First-principles data

Ta3Fe3Co3ZnAl2 in Imm2 by DFT (r2SCAN) => volumetric mass density 10.75 g/cm^3, decomposition energy ΔEd (compound minus competing phases) 45 meV atom⁻¹, cohesive energy Ec 5.35 eV per atom, density of states at the Fermi level 0.25 per eV per atom
ZnCr2(PO4)2 in C2/c by PBEsol+DMFT at 600 K, paramagnetic => largest equal-time local moment ⟨m_z²⟩^(1/2) from dynamical mean-field theory (DMFT) 3.97 μ_B, largest dynamically screened local magnetic moment along a single axis in the paramagnetic phase (DMFT) 3.90 μ_B, paramagnetic DFT+DMFT gap 2.7 eV